compound	symmetry	method	excess enthalpy over a mechanical mixture of P-4m2 Ca6As2Cl3Br3 and P-4m2 Ca6As2I3Br3 [meV/atom]
Ca6As2I2ClBr3	P-4m2, #115	PBEsol	6.560